Simulation summary

1. orthorhombic Hf2LaF11 [Ibam, #72]: a fit to the RPA's screening (on r2SCAN's bands) inverse range of the screening 1.37 Å⁻¹
2. trigonal Cd2SeS [P3m1, #156]: r2SCAN+rVV10 density 5.23 g/cm³, energy above competing phases 8 meV/atom, cohesive energy 2.85 eV/atom
3. alpha-aluminum arsenate, (01-12) facet: HSE06, as a correction to r2SCAN+rVV10 ionisation energy by HSE06 9.45 eV, electron affinity by HSE06 3.13 eV
4. Sr2MgTeO6 [C2/m], neutral O vacancy, O-rich: r2SCANh defect formation energy 3.86 eV